Computed values

crystal & space group & case & method & remark & result \\
\hline
ordered GaTe0.5Se0.5 & No. 187 & -0.8% uniaxial strain along [11-20] & PBE+D3(BJ) & - & energy difference ΔE with respect to the unstrained lattice 0.471 meV per atom; uniaxial normal stress (compression negative) -0.610 GPa \\
Cs2O (cesium oxide) & No. 166 & -3% uniaxial strain along [1-100] & GGA-PBE & - & energy difference ΔE with respect to the unstrained lattice 2.029 meV per atom; uniaxial normal stress (compression negative) -0.521 GPa \\
Ba3SrO2I4 & No. 8 & -2.4% uniaxial strain along [010] & MACE-MPA-0 (machine-learned potential) & - & energy difference ΔE with respect to the unstrained lattice 2.562 meV per atom; uniaxial normal stress (compression negative) -0.923 GPa \\
ordered Ga0.75Al0.25As & No. 8 & -3% biaxial strain in the (010) plane & MACE-MPA-0 (machine-learned potential) & - & energy difference ΔE with respect to the unstrained lattice 18.30 meV per atom; avg. in-plane stress (+ = tension) -4.132 GPa \\
ordered Sn0.5Ge0.5O2 & No. 14 & +1% biaxial strain in the (001) plane & rigid-ion Morse (force field) & - & energy difference ΔE with respect to the unstrained lattice 3.016 meV per atom; avg. in-plane stress (+ = tension) 4.463 GPa \\
β-gallium(II) sulfide & No. 194 & +1.5% biaxial strain in the (0001) plane & PBE+D3 & - & energy difference ΔE with respect to the unstrained lattice 3.586 meV per atom; avg. in-plane stress (+ = tension) 1.836 GPa \\
ordered Si0.25Ge0.75O2 & No. 71 & -3% biaxial strain in the (001) plane & MACE-MPA-0 (machine-learned potential) & - & energy difference ΔE with respect to the unstrained lattice 36.89 meV per atom; avg. in-plane stress (+ = tension) -22.66 GPa \\
hafnium indium carbide MAX phase & No. 194 & +4.5% biaxial strain in the (0001) plane, other dimensions held & GGA-PBE & doubtful & energy difference ΔE with respect to the unstrained lattice 69.17 meV per atom \\
SnSSe & P-3m1 & -2.4% biaxial strain in the (0001) plane & vdW-DF-cx & - & energy difference ΔE with respect to the unstrained lattice 11.42 meV per atom; avg. in-plane stress (+ = tension) -3.184 GPa \\
Ti3Cu2Al2 & No. 107 & -4.5% biaxial strain in the (001) plane, other dimensions held & EAM (force field) & - & energy difference ΔE with respect to the unstrained lattice 42.57 meV per atom; avg. in-plane stress (+ = tension) -10.87 GPa \\
Ge2Si & No. 119 & +2% biaxial strain in the (001) plane & DFT-LDA & - & energy difference ΔE with respect to the unstrained lattice 7.431 meV per atom; avg. in-plane stress (+ = tension) 2.714 GPa \\
zinc-blende cadmium sulfide & - & +1.5% uniaxial strain along [111], other dimensions held & RPBE & - & energy difference ΔE with respect to the unstrained lattice 1.513 meV per atom; uniaxial normal stress (compression negative) 1.193 GPa \\
Sr2HfTiO6 & No. 25 & +1.5% biaxial strain in the (010) plane & PET-OMat-S (machine-learned potential) & - & energy difference ΔE with respect to the unstrained lattice 4.749 meV per atom; avg. in-plane stress (+ = tension) 3.589 GPa \\
ordered MoS1.5Te0.5 & - & 2D form, -1.5% biaxial strain in its plane & Stillinger-Weber (force field) & - & energy difference ΔE with respect to the unstrained lattice 5.120 meV per atom; mean in-plane stress (σxx + σyy)/2 (negative in compression) -1.883 N/m \\
LiNbO3-type manganese metastannate & - & -3% biaxial strain in the (0001) plane & PET-OMat-S (machine-learned potential) & - & energy difference ΔE with respect to the unstrained lattice 20.64 meV per atom; avg. in-plane stress (+ = tension) -8.982 GPa \\
B2 ruthenium aluminide & No. 221 & +2.4% biaxial strain in the (001) plane, other dimensions held & GGA-PBEsol & doubtful & energy difference ΔE with respect to the unstrained lattice 21.89 meV per atom \\
PtNi3Ge2Si2 & Pm & -1% biaxial strain in the (001) plane & PET-OMat-S (machine-learned potential) & - & energy difference ΔE with respect to the unstrained lattice 1.923 meV per atom; avg. in-plane stress (+ = tension) -2.245 GPa \\
ordered CoGe0.125Si0.875 & No. 146 & +1.8% shear strain between [0001] and [1-100] & MACE-MPA-0 (machine-learned potential) & - & energy difference ΔE with respect to the unstrained lattice 1.349 meV per atom; shear stress τ 2.191 GPa \\
ordered Si0.5Ge0.125Sn0.375 & No. 160 & +1.6% biaxial strain in the (0001) plane, other dimensions held & PET-MAD-S 1.6 (machine-learned potential) & - & energy difference ΔE with respect to the unstrained lattice 5.420 meV per atom; avg. in-plane stress (+ = tension) 2.061 GPa \\
ScTaMn4 & No. 187 & +2.4% biaxial strain in the (0001) plane, other dimensions held & PET-OMat-S (machine-learned potential) & - & energy difference ΔE with respect to the unstrained lattice 16.75 meV per atom; avg. in-plane stress (+ = tension) 7.713 GPa \\
In4NPAs2 & No. 8 & +0.8% biaxial strain in the (001) plane & DFT-LDA & - & energy difference ΔE with respect to the unstrained lattice 0.929 meV per atom; avg. in-plane stress (+ = tension) 0.769 GPa \\
calcium magnesium metasilicate diopside & - & -1% biaxial strain in the (001) plane & PET-OMat-S (machine-learned potential) & - & energy difference ΔE with respect to the unstrained lattice 1.460 meV per atom; avg. in-plane stress (+ = tension) -2.090 GPa \\
ordered Sn0.0625Si0.25Ge0.6875 & No. 6 & -1% biaxial strain in the (010) plane & GGA-PBE & - & energy difference ΔE with respect to the unstrained lattice 2.182 meV per atom; avg. in-plane stress (+ = tension) -1.464 GPa \\
Nb3ZrCN3 & No. 6 & +2.4% biaxial strain in the (001) plane, other dimensions held & CHGNet 0.3.0 (machine-learned potential) & - & energy difference ΔE with respect to the unstrained lattice 19.95 meV per atom; avg. in-plane stress (+ = tension) 11.27 GPa \\